BaAg8Te6 in R-3, neutral Ag vacancy (7-fold site), 30-atom cell, from the pure elements by DFT (PBEsol) -> energy of formation 0.3 eV
Mo11 W1 in No. 71, point defect V_Mo^× (site 5 of 5), W-rich limit, 24-atom supercell by r2SCAN meta-GGA -> energy of formation 3.4 eV
Al1 Cu1 Ga1 Hf1 in No. 47, point defect Cu_Ga^×, 32-atom cell, chemical potentials of the pure elements by DFT (PBEsol) -> energy of formation 0.9 eV
Co4 Fe1 Hf1 in No. 216, point defect Fe_Hf^×, 24-atom cell, chemical potentials of the pure elements by r2SCAN meta-GGA -> energy of formation 1.5 eV
Ru2Pt2NiAl5 in P4/mmm, neutral Ru vacancy, 40-atom cell, from the pure elements by r2SCAN meta-GGA -> energy of formation 1.8 eV
C3 Ru2 Ti5 in No. 166, point defect V_Ru^×, 40-atom cell, chemical potentials of the pure elements by r2SCAN+SOC (remark: doubtful: it includes the strain energy of another functional's geometry) -> energy of formation 1.8 eV
Nb2RhAu2 in Immm, neutral Nb-on-Au antisite, 35-atom cell, from the pure elements by N12 (remark: doubtful: it includes the strain energy of another functional's geometry) -> energy of formation 0.6 eV
MgCd2S3 in Cm, neutral Cd vacancy (site 2 of 4), 36-atom cell, from the pure elements by LAK (remark: doubtful: it includes the strain energy of another functional's geometry) -> energy of formation 5.0 eV
Li4CuCl5 in R3m, neutral Li vacancy (site 1 of 4), 40-atom cell, from the pure elements by DFT (PBEsol) -> energy of formation 3.6 eV
Au1 P8 Pd3 in No. 148, point defect V_Pd^×, 24-atom cell, chemical potentials of the pure elements by HSE06 hybrid DFT (remark: doubtful: it includes the strain energy of another functional's geometry) -> energy of formation 4.7 eV
CdS (cadmium monosulfide) in No. 160, point defect V_Cd^× (site 2 of 3), S-rich limit, 24-atom supercell by r2SCAN meta-GGA -> energy of formation 2.9 eV
Bi1 Sc1 Te3, point defect Sc_Bi^× in a sheet, 35-atom cell, chemical potentials of the pure elements by HSE06 hybrid DFT -> energy of formation -3.0 eV